Computed values

Within r2SCAN, a Ga atom (neighbours O at 1.85, 1.92, 1.92 and 2.04 Å; H at 1.71 Å; nearest metal Ga at 2.91 Å; 1.71 Å from the defect) at interstitial H (charge -1; as H on metal; nearest metals Ga at 1.7 Å, In at 1.8 Å, Ga at 2.3 Å, In at 2.8 Å and Ga at 3.6 Å) in amorphous In-Ga-O with In:Ga = 1:5 (remark: such values missed their lab check; a learned potential made the glass; usually not the lowest form at this charge) is found to have a quadrupole coupling C_Q of ⁷¹Ga of 9.4 MHz and a field-gradient asymmetry η of 0.21.

A Ga atom (bonded to 4 O at 1.81 to 1.89 Å) in amorphous In-Ga-O with In:Ga = 1:2 (defect-free, quenched sample 6) was studied in r²SCAN with semicore states (remark: such values missed their lab check; a learned potential made the glass), where its quadrupole coupling C_Q of ⁷¹Ga equals 22.5 MHz.

A Ga atom (bonded to 4 O; 2.96 Å from the defect) at interstitial H (charge -1; as a hydroxyl; nearest metals Zn at 2.6 Å, Ga at 2.6 Å, Zn at 2.7 Å, Zn at 2.8 Å and Ga at 2.9 Å) in amorphous Ga-Zn oxide (Ga:Zn = 1:1) was studied in LAK on r²SCAN geometries (remark: such values missed their lab check; a learned potential made the glass; metals trap two of the electrons), where its quadrupole coupling C_Q of ⁷¹Ga equals -23.9 MHz.

Within LAK on r²SCAN geometries, a Ga atom (bonded to 4 O; 3.58 Å from the defect) (the higher in coupling of 2 such) at an O vacancy (charge +2; the missing O was bonded to 2 Ga and 2 Zn; nearest metals Ga at 2.0 Å, Zn at 2.4 Å, Ga at 2.8 Å, Zn at 2.9 Å and Zn at 3.3 Å) in amorphous InGaZnO_x (In/Ga/Zn molar ratio 1/4/1) (remark: such values missed their lab check; a learned potential made the glass) is found to have a quadrupole coupling C_Q of ⁷¹Ga of 33.7 MHz.